Computed values

Q: What does r2SCAN give for Zn<sub>Si</sub> in β-Si<sub>3</sub>N<sub>4</sub> (M<sub>tot</sub> = 1 μ_B at q = -1, M<sub>tot</sub> = 0 μ_B at q = -2)?
A: The mass-weighted displacement ΔQ between charge states -1 and -2 is 0.93 amu^½ Å and the maximum ionic displacement between the -1 and -2 charge states is 0.08 Å.